cubic diamond (C), W_C center, net charge +2, off-centre W in the optimised geometry
functional: DFT-r2SCAN
displacement of W from the lattice site: 0.53 Å